Within DFT-r2SCAN, U2OsAl3 (P63/mmc) is found to have a largest local moment of 2.40 μB, a magnetization of 0.59 T, an absolute spin polarisation at the Fermi level of 73 % and an energy gain of the FM state over the most stable alternative spin configuration of 21 meV per magnetic atom. Within VASP (PBEsol with hybrid band edges), InAs:Zn (6% GaAs, [Zn] = 10^19.39 cm⁻³, growth temperature 900 °C, anion share 0.53) is found to have a log10 p (cm^-3) of 19.32, a log₁₀ of the charge carried by compensating defects in e per cm³ of 18.33, a decimal logarithm of the solubility in atoms per cubic centimetre of 21.06 and a thermodynamic supersaturation of -0.338 eV. Ni2ZnGe2 (P-3m1) was studied in DFT-r2SCAN, where its ΔEf equals -0.20 eV atom⁻¹. GaAs grown at 900 °C (anion share 0.55) with Zn at a doping level of 10^19.35 cm⁻³ was studied in HSE (33% exact exchange) defect energies in mass action, where its log10 p (cm^-3) equals 19.35, its log₁₀ of the charge carried by compensating defects in e per cm³ equals 15.1 and its thermodynamic supersaturation equals -0.383 eV. Within r2SCAN+rVV10, the (01-18) surface of CdZnSeS (R3m) is found to have a surface energy γ of 0.57 J/m2. Within DFT-HSE06, Rb2CaZnH6 (Fm-3m) is found to have a calculated electronic band gap of 3.33 eV. In3TaSe4 (I-43m) was studied in DFT-HSE06, where its calculated smallest valence-to-conduction band separation at the same k-point equals 2.18 eV. Within DFT-r2SCAN, RbLi3Nb4O8 (P-3m1) is found to have an atomic volume of 10.5 Å3/atom. Within DFT-HSE06, LaTeBr (Pnma) is found to have a calculated smallest valence-to-conduction band separation at the same k-point of 1.37 eV. Within DFT-r2SCAN, Pd2Au2ZnGa3 (P1) is found to have an atomic volume of 15.5 Å3/atom. tantalum-doped MoS2 containing 30 mol% WS2, with a dopant concentration of 10^20.7 cm⁻³, after growth in 10^−4 bar of hydrogen at 800 °C and anion share 1 followed by annealing at 675 °C was studied in HSE06 defect energies with mass action (remark: hydrogen from H2 or its compound with the anion, whichever gives it the lower chemical potential; an upper limit), where its log₁₀ of the charge carried by compensating defects in e per cm³ equals 12. CuGaO2–CuAlO2 alloy (5% CuAlO2) doped with Mg to 10^19.6 cm⁻³, grown at 650 °C, anion share 0.5, copper share 1 and a hydrogen partial pressure of 10^0 bar, with a post-growth anneal at 500 °C was studied in our DFT code (r2SCAN) (remark: hydrogen from H2 or its compound with the anion, whichever gives it the lower chemical potential; in holes, at the solubility limit), where its log10 of the doping limit in cm⁻³ equals 21.36. Within the study of doping limits (r2SCAN, against HSE06's band edges), LiSi2As3 (Cc) is found to have an n-type Fermi-level pinning position below the conduction band edge of -0.09 eV and an EF − EV at the p-type doping limit of -0.03 eV. Within our DFT code (PBEsol), HfO2: polar orthorhombic HfO2 with 1 N, 1 Zr and 1 H added, and 1 Hf and 1 O removed, structure 0af1cb is found to have an E − E_start of 0.01 eV. Within DFT-HSE06, half-Heusler LuPtBi is found to have a calculated electronic band gap of 0.00 eV. As measured, CuAlS2 (chalcopyrite, I-42d) has a density of 3.47 g/cm³. Within DFT-r2SCAN, CuAlS2 (P-4m2) is found to have a calculated density of 3.50 g/cm³, an E_hull (compound itself excluded from the hull) of 13 meV per atom and a cohesive energy of 4.31 eV atom⁻¹. Within DFT-r2SCAN, a (103) slab of AcRh2Ge2 (I4/mmm) is found to have a work function of 3.71 eV. K2SrBr3Cl (Pmc21) was studied in DFT-r2SCAN, where its calculated density equals 2.94 g/cm³, its E_hull (compound itself excluded from the hull) equals 18 meV per atom and its cohesive energy equals 3.51 eV atom⁻¹. Within DFT-HSE06, NaLiO2 (P63/mmc) is found to have a calculated electronic band gap of 3.71 eV. Mo3N2S6 (Amm2) was studied in r2SCAN+D4, where its ΔEf equals -0.79 eV atom⁻¹. Cu2Al (Fddd) was studied in DFT-r2SCAN, where its calculated density equals 6.90 g/cm³, its E_hull (compound itself excluded from the hull) equals 49 meV per atom, its cohesive energy equals 3.98 eV atom⁻¹ and its density of states at the Fermi level equals 0.24 per eV per atom. CuI with 10% CuBr, doped with 10^15 cm⁻³ S, grown at 200 °C with anion share 0.68 was studied in HSE (33% exact exchange) with PBEsol spin-orbit shift, where its acceptor ionisation energy equals 0.347 eV. Within r2SCAN-D4 geometry with tabulated atomic radii, Si-doped AlAsO4 (ATO framework) with a charge-compensating proton is found to have a pore-limiting diameter (PLD) of 4.3 Å. Within RPBE, a (10-10) slab of AcPd2In3 (P6/mmm) is found to have a dissociative chemisorption energy of CH4 with fragments on neighbouring sites at the RPBE level of 0.98 eV.